[r2SCAN+rVV10] ordered Rb2Te0.8S0.2 (I4/m, #87): Rb–S nearest-neighbor distance = 3.43 Å, Rb–Te nearest-neighbor distance = 3.63 Å
[r²SCAN] Zr2Pt (Pnma): Zr–Pt nearest-neighbor distance = 2.71 Å
[r²SCAN] InPt5 (Cmmm, #65): shortest Pt–Pt distance = 2.78 Å, Pt–In nearest-neighbor distance = 2.81 Å
[r²SCAN] MgMnS4Sc (C2/c, #15): Mn–S nearest-neighbor distance = 2.38 Å, Mg–S nearest-neighbor distance = 2.44 Å, Sc–S nearest-neighbor distance = 2.55 Å
[r²SCAN] Ba4Nb3O12 (P63mc): Nb–O nearest-neighbor distance = 1.85 Å, Ba–O nearest-neighbor distance = 2.72 Å
[r2SCAN+rVV10] C13H13NO3 (P-1): C–H nearest-neighbor distance = 1.07 Å, C–O nearest-neighbor distance = 1.21 Å, shortest C–C distance = 1.36 Å, C–N nearest-neighbor distance = 1.38 Å
[r²SCAN] CoInTi (Cmcm, #63): Ti–Co nearest-neighbor distance = 2.51 Å, Co–In nearest-neighbor distance = 2.53 Å
[r²SCAN] SrCuIn4 (Cmcm): Cu–In nearest-neighbor distance = 2.65 Å, shortest In–In distance = 2.98 Å, Sr–In nearest-neighbor distance = 3.33 Å
[r²SCAN] NaBi3O2(PO4)2 (P1): P–O nearest-neighbor distance = 1.52 Å, Bi–O nearest-neighbor distance = 2.14 Å, Na–O nearest-neighbor distance = 2.28 Å
[r2SCAN+rVV10] AmH6O16S4 (P-1, #2): H–O nearest-neighbor distance = 0.99 Å, S–O nearest-neighbor distance = 1.44 Å, Am–O nearest-neighbor distance = 2.49 Å
[r²SCAN] MoCoIr2 (Amm2): Co–Ir nearest-neighbor distance = 2.62 Å, Mo–Ir nearest-neighbor distance = 2.62 Å, shortest Ir–Ir distance = 2.65 Å
[r²SCAN] B4Co4LaY (P4/mmm, #123): Co–B nearest-neighbor distance = 1.97 Å, Y–B nearest-neighbor distance = 2.91 Å, La–B nearest-neighbor distance = 3.06 Å
[r2SCAN+U] Mg30MnAlO32 (P4/mmm): Al–O nearest-neighbor distance = 1.84 Å, Mg–O nearest-neighbor distance = 2.00 Å, Mn–O nearest-neighbor distance = 2.20 Å
[r²SCAN] Mg2Sc3Zr2 (Cmmm, #65): shortest Zr–Zr distance = 2.75 Å, shortest Mg–Mg distance = 3.12 Å, shortest Sc–Sc distance = 3.14 Å
[r²SCAN] CoRbRhS3 (P21/m, #11): Co–S nearest-neighbor distance = 2.23 Å, Rh–S nearest-neighbor distance = 2.36 Å, Rb–S nearest-neighbor distance = 3.28 Å
[r²SCAN] LaAu2Sn (P63/mmc): Au–Sn nearest-neighbor distance = 2.91 Å, La–Au nearest-neighbor distance = 3.13 Å